First-principles data

The band of the O-H stretch of hydrogen-bonded OH bonded to Si (the lower in wavenumber of 2 such; one mode per cell) at the reacting site after the step O-H* + O-Ru(C5H5)* → (O)2Ru* + CpH (earlier: RuCp2 binds at O-H and loses Cp as CpH) on OH-terminated amorphous SiO<sub>2</sub> (4.1 OH nm⁻²) (A<sub>cell</sub> = 1.5 nm²) was studied in DFT (PBEsol) (remark: one small patch, and a learned potential made the glass; the product may have lower forms), where its average length of the stretching bonds equals 0.997 Å.
Within DFT (PBEsol), the band of the Hf-O stretch of OH bonded to Hf (mixed with the torsion of OH bonded to Hf; 3 modes per cell) at the reacting site before the step O-H* + HfI4 → O-HfI3* + HI on OH-covered monoclinic HfO<sub>2</sub>(-111) (2.3 terminal OH nm⁻², 2.3 bridging OH nm⁻²) (A<sub>cell</sub> = 1.3 nm²) is found to have an average length of the stretching bonds of 2.049 Å.
Within DFT (PBEsol), the band of the Ga-O stretch of OH bonded to Ga (mixed with the bend of OH bonded to two Zn; the lower in wavenumber of 2 such; 2 modes per cell) at the reacting site before the step O-H* + HfCl4 → O-HfCl3* + HCl on OH-terminated amorphous InGaZnO<sub>4</sub> (6.9 OH nm⁻²) (A<sub>cell</sub> = 1.2 nm²) (remark: one small patch, and a learned potential made the glass) is found to have an average length of the stretching bonds of 1.829 Å.